Sn4SiGe5 (Imm2), -3% biaxial strain in the (010) plane
functional: GFN1-xTB (tight binding)
volume: 26 A^3/atom